DFT results

hybrid DFT (HSE06) gives orthorhombic PuAuBaTe3 in Cmcm a theoretical band-gap energy of 1.04 eV.

r2SCAN shifted to the HSE06 gap gives orthorhombic HfBa5N4F2 in Amm2 a theoretical absorption threshold measured from the band-gap energy of 0.37 eV, a photon energy hν at the 10 per micron onset of direct absorption of 3.02 eV, an absorption coefficient at 589 nm from direct transitions of 0.93 per μm and a theoretical maximum power conversion efficiency of a 0.5 μm thick solar cell from direct absorption of 16.7 %.

r2SCAN+rVV10 shifted to the HSE06 gap gives HgGa2TeS3 in P1 a n(0) of 2.63, a clamped-ion dielectric permittivity ε(∞) of 6.93, a n(589 nm) of 2.92, a long-wavelength Δn of 0.106, a 589 nm birefringence of 0.179 and a photon energy hν at the 1 per micron onset of direct absorption of 2.28 eV.

DFT (r2SCAN) gives tetragonal Ga2AgIr2 in P4/mbm a Drude plasma energy ħΩ_p of 4.65 eV, a root-mean-square Fermi velocity of 5.76 ×10⁵ m/s, a bulk resistivity × electron mean free path of 14.3 ×10⁻¹⁶ Ω m², a minimum plasma frequency of 4.49 eV, a maximum Drude plasma frequency of 4.94 eV and a ρ × λ (best axis) of 11.6 ×10⁻¹⁶ Ω m².

DFT (r2SCAN) predicts that Hf4InC2Te in P-6m2 has a small-sphere absorption in water over the 400–700 nm range of 18 μm²/μm³ and a small-sphere absorption in water over the 700–1350 nm range of 5.7 μm²/μm³.

DFT (r2SCAN) gives NbPt2 in Immm a DOS(EF) of 0.53 per eV per atom.

r2SCAN+rVV10 gives hexagonal ScBa3Te5 in P6_3/mcm a mean atoms-in-molecules (AIM) charge on Ba of 1.38 e, a mean atoms-in-molecules (AIM) charge on Sc of 1.68 e and a mean atoms-in-molecules (AIM) charge on Te of -1.17 e.

DFT (r2SCAN) predicts that VFeRhPt in Pmmm has a site-projected magnetic moment of V of -1.66 μ_B, a site-projected magnetic moment of Fe of 3.14 μ_B, a site-projected magnetic moment of Rh of 0.42 μ_B and a site-projected magnetic moment of Pt of 0.18 μ_B.

r2SCAN+rVV10 predicts that monoclinic Ag3TlNa2Br6 in C2/m has a volume per atom of 26.3 A^3/atom.

DFT (r2SCAN) predicts that tetragonal Au6AgPd in P4/mmm has a number of 4d electrons per palladium atom in filled states of 9.5, a centre of gravity of the occupied Pd 4d states with respect to the Fermi energy of -2.11 eV, a number of 4d electrons per silver atom in filled states of 9.9, a centre of gravity of the occupied Ag 4d states with respect to the Fermi energy of -4.53 eV, a number of 5d electrons per gold atom in filled states of 9.8 and a centre of gravity of the occupied Au 5d states with respect to the Fermi energy of -4.17 eV.

DFT (r2SCAN) gives monoclinic Cu5Ge2S7 in Cc an average volume of copper atoms by Bader partitioning of 13.4 Å3, an average volume of germanium atoms by Bader partitioning of 13.4 Å3 and an average volume of sulfur atoms by Bader partitioning of 22.8 Å3.

DFT (r2SCAN) gives tetragonal Al2ZnNb in I-4m2 a volume per atom of 15.6 A^3/atom.

r2SCAN+U+rVV10 predicts that monoclinic VRb3Cl6 in C2/c has a Pugh's ratio B/G of 2.12, a longitudinal sound velocity vL of 3.41 km s⁻¹, a shear wave velocity of 1.83 km s⁻¹, a mean sound speed of 2.05 km s⁻¹, a Debye temp. of 200 K and a κL,min of 0.42 W/(m K).

DFT (r2SCAN) gives tetragonal In3CuBa in I4mm an unscreened plasma energy of the conduction electrons of 5.35 eV, a minimum unscreened plasma energy over polarizations of 4.82 eV, an energy of the lowest plasmon mode of 10.73 eV, a plasmonic quality factor −ε1/ε2 at 633 nm of 0.37, a solar absorptance of an opaque sample of 38 % and a visible light transmittance of a 10 nm film of 28 %.

DFT (r2SCAN) predicts that orthorhombic Ca3Tl2O6 in Pbam has an E(VB) − E(VB−1) of 0.12 eV.

DFT (r2SCAN) predicts that Sc12HfAl3 in P4/mmm has a number of electrons per f.u. not assigned to any atom of 0.57.